Simulation summary

| Crystal | Case | Functional | Remark | Bulk-referenced ionization potential (average of the two surfaces) [eV] |
|---|---|---|---|---|
| a free-standing (001) film of 6 cation layers cut from antipolar orthorhombic (Pbca) Hf0.5Zr0.5O2 | indexed on a 10.0 × 5.2 × 5.1 Å cell, Hf and Zr in alternate planes, with 2 × (O replaced by NH) on each face per 53 Å² cell | one-shot HSE06 on r2SCAN+rVV10 orbitals and geometries | this method missed its lab check; sensitive to the arrangement of H; the k-mesh can miss a band edge | 7.90 |